At the HSE06 level, the (010) surface of EuI2 (space group P21/c) (8.1 Å film) shows an ionisation energy of 4.72 eV.
At the HSE06 level, the (010) facet of BaZn2Sb2 (barium zinc antimonide) (space group Pnma, No. 62) (9.0 Å thick) shows an ionisation energy of 3.98 eV.
According to r²SCAN, the (010) facet of ZrTi2GeO8 (space group Cmm2, No. 35) (9.9 Å thick) has an ionisation energy of 7.34 eV.
According to r²SCAN, a substitutional Ga impurity at the Sn site (GaSn) in a sheet of Sn2HfF8 (tin hafnium fluoride) (1 in every 8 substituted) (remark: doubtful) has an ionisation energy of 5.32 eV.
At the LDA level, the (010) facet of ordered In0.5Ga0.5S (space group C2/c, No. 15) (11.9 Å thick) shows an ionisation energy of 5.84 eV.
At the r2SCAN+rVV10 level, the (11-20) facet of Li4SrBi2 intermetallic (space group R-3m, No. 166) (4.8 Å thick) shows an ionisation energy of 3.50 eV.
According to r2SCAN+SOC, the (100) facet of Mg3S2Se (space group Immm, No. 71) (7.4 Å thick) has an ionisation energy of 5.43 eV.
According to HSE06, the (010) facet of RbSiH3 (space group P2_1/m, No. 11) (13.4 Å thick) has an ionisation energy of 4.40 eV.
According to vdW-DF3-opt2, the (001) facet of Cs2CaF4 (cesium calcium fluoride) (space group I4/mmm, No. 139) (22.1 Å thick) has an ionisation energy of 6.23 eV.
According to r²SCAN, the (001) facet of In2ZrCl6 (indium zirconium chloride) (space group C2/m, No. 12) (22.9 Å thick) has an ionisation energy of 6.88 eV.
At the HISS level, P substituting for S (3-fold site) in a sheet of Pd3V2S8 (3.12% P) (remark: doubtful) shows an ionisation energy of 7.45 eV.
At the HSE06 level, the (100) surface of Ti2Te3 (space group C2/m) (18.0 Å film) shows an ionisation energy of 4.63 eV.
According to HISS+SOC, the (001) facet of Ba2PN3 (space group P-1, No. 2) (12.5 Å thick) has an ionisation energy of 4.06 eV.
According to HISS, the (100) surface of BaMg2O3 (space group Immm) (8.9 Å film) has an ionisation energy of 5.63 eV.
At the HSE06 level, the (110) facet of Ba2Ti3Se8 (barium titanium selenide) (space group C2/m, No. 12) (13.2 Å thick) shows an ionisation energy of 5.03 eV.
According to HSE06, the (010) surface of LaAuS2 (space group C2/m) (11.5 Å film) has an ionisation energy of 5.56 eV.
According to OFR2, a sheet of Mo2SSe3 (remark: doubtful) has an ionisation energy of 5.64 eV.
At the LDA level, the (110) facet of K2PdF4 (potassium palladium fluoride) (space group C2/m, No. 12) (10.0 Å thick) shows an ionisation energy of 4.79 eV.
According to PBEsol, neutral antisite Se on the Sn sublattice (SeSn) in a sheet of Hf2SnSe6 (hafnium tin selenide) (supercell of 36 atoms) has an ionisation energy of 5.82 eV.
According to HISS, a two-dimensional crystal of Bi2Se2Te (space group R3m, No. 160) (layer count 2) (remark: doubtful) has an ionisation energy of 5.43 eV.
According to HSE12s, the (010) facet of KAuSe (potassium gold selenide) (space group Cmcm, No. 63) (12.2 Å thick) has an ionisation energy of 4.99 eV.
At the PBEsol+U level, the (100) surface of CaHfV2O8 (space group I-4m2) (10.5 Å film) shows an ionisation energy of 7.20 eV.
At the PBEsol level, the (001) facet of BaAgI3 (barium silver iodide) (space group C2/m, No. 12) (15.2 Å thick) shows an ionisation energy of 5.19 eV.
According to WC, the (11-20) facet of Mg2PbS3 (magnesium lead sulfide) (space group P-3m1, No. 164) (3.8 Å thick) has an ionisation energy of 5.79 eV.